Simulation summary

| Formula | Space group | Case | Functional | Result |
|---|---|---|---|---|
| tetragonal iron thallium arsenide FeTlAs | P4/nmm, No. 129 | - | r²SCAN+rVV10 | largest site-resolved magnetic moment 2.84 μB; volume magnetization μ$_{0M}$ 0.00 T; abs((N_↑ − N_↓)/(N_↑ + N_↓)) at E$_{F}$ 0.0 %; lowest energy among non-FM spin configurations, referenced to FM -171.1 meV per magnetic atom |
| cubic HeCs$_{2}$SiF$_{6}$ | Fm$\bar{3}$m, No. 225 | - | r²SCAN0 | theoretical minimum direct band gap 11.33 eV; volumetric mass density 3.90 g/cm3; E$_{hull}$ (compound itself excluded from the hull) 1 meV/atom |
| orthorhombic calcium copper iron oxide CaCuFe$_{2}$O$_{5}$ | Cmcm, No. 63 | - | r²SCAN | theoretical minimum direct band gap 0.64 eV |
| ZrIrB | Pmma | - | r²SCAN | G 140 GPa; Young's modulus (Y) 355 GPa |
| orthorhombic KH$_{2}$SCl | Pmma, No. 51 | - | r²SCAN+rVV10 | total magnetic moment per atom 0.00 μB/atom |
| orthorhombic Ag$_{5}$O(SO$_{4}$)$_{2}$ | Imm2, No. 44 | - | r²SCAN | volumetric mass density 5.50 g/cm3; cohesive energy of the solid 3.67 eV/atom |
| cubic ordered Hf$_{0.5}$Zr$_{0.5}$Fe$_{2}$ | F$\bar{4}$3m, No. 216 | transition: Curie | PBE force theorem, Monte Carlo | Curie temperature from the magnetic force theorem 875 K |
| NdMnGe | P4/nmm | - | r²SCAN | average volume per atom 21.7 Å^3/atom |
| RhTaO4 | Imma | - | r²SCAN | average volume per atom 11.0 Å^3/atom |
| VMnOs2 | Fm-3m | - | r²SCAN | enthalpy of formation -0.24 eV/atom |
| 1T-lithium titanium disulfide | - | - | r²SCAN | largest site-resolved magnetic moment 0.67 μB; volume magnetization μ$_{0M}$ 0.16 T; abs((N_↑ − N_↓)/(N_↑ + N_↓)) at E$_{F}$ 37 %; lowest energy among non-FM spin configurations, referenced to FM 3 meV per magnetic atom |
| orthorhombic gold indium antimonide Au$_{3}$In$_{5}$Sb | Imm2, No. 44 | - | r²SCAN | enthalpy of formation -0.25 eV/atom |
| orthorhombic magnesium nickel iron oxide MgNiFeO$_{4}$ | Imma, No. 74 | - | r²SCAN+U | total magnetic moment per atom 0.86 μB/atom |
| monoclinic Ba$_{2}$BN$_{2}$H$_{3}$ | Cm, No. 8 | - | HSE | theoretical minimum direct band gap 4.46 eV |
| rhombohedral intermetallic La$_{2}$Ni$_{7}$ | R$\bar{3}$m, No. 166 | double counting: fixed, kelvin: 600 | PBEsol+DMFT at 600 K with a fixed double counting, paramagnetic | DMFT spectral gap in the paramagnetic state 0.0 eV; DMFT mass enhancement 1/Z 1.7; Sommerfeld coefficient γ per formula unit from DMFT 58.9 mJ/(mol K²); max. long-lived local moment m$_{z}$ (DMFT, PM phase) 0.2 μB; max. local √⟨m_z²⟩ (DMFT) 1.03 μB |
| trigonal magnesium gallium zirconium nitride MgGa$_{2}$ZrN$_{4}$ | P$\bar{3}$m1, No. 164 | - | r²SCAN+rVV10 | volumetric mass density 5.59 g/cm3; E$_{hull}$ (compound itself excluded from the hull) 154 meV/atom; cohesive energy of the solid 5.17 eV/atom |